First-principles data

Crystal; Symmetry; System; Method; Remark; Surface energy per unit area [J m-2]
intermetallic YScCu2; #123; (1 1 0) face, 7.0 Å film; r2SCAN; -; 1.28
BiAsS3; #62; (0 1 0) face, 5.7 Å film; r2SCAN; doubtful: it includes the strain energy of another functional's geometry; 0.30
AlAsO4; Cmmm; (100) surface, 6.0 Å film; r²SCAN+rVV10; -; 2.47
intermetallic La2Rh2In3; #12; (1 0 0) face, 9.4 Å film; N12; doubtful: it includes the strain energy of another functional's geometry; 1.05
RbKCdO2; I4mm; (110) surface, 11.3 Å film; PBEsol; -; 0.16
TaNb2W2Si10 (tantalum niobium tungsten silicide); #69; (0 0 1) face, 11.4 Å film; PET-OMat-S (machine-learned potential); -; 2.06
Cs2RbAsF6; #225; (1 1 0) face, 6.6 Å film; HSE06; -; 0.11
Ag2Cu7; P-31m; (11-20) surface, 9.1 Å film; r2SCAN; -; 1.40
Ag4Si (silver silicide); #114; (0 0 1) face, 8.6 Å film; LDA; doubtful: it includes the strain energy of another functional's geometry; 1.49
CuAl2Se4 (copper aluminum selenide); #121; (1 0 1) face, 4.8 Å film; PBEsol; -; 0.45
intermetallic CoNiSn4; #166; (11-20) face, 6.5 Å film; PBEsol; -; 0.95
TaSn2; Fddd; (100) surface, 8.4 Å film; optPBE-vdW; doubtful: it includes the strain energy of another functional's geometry; 1.40
TaPd3; Pmmn; (100) surface, 11.3 Å film; EAM (force field); -; 1.42
CdZn4Se4Te; #119; (1 0 0) face, 6.2 Å film; PET-OMAD-S (machine-learned potential); -; 0.38
LiBaP (lithium barium phosphide); #194; (11-20) face, 4.5 Å film; HSE06; -; 0.55
CuPtSb; Cmce; (001) surface, 6.4 Å film; LDA; doubtful: it includes the strain energy of another functional's geometry; 1.76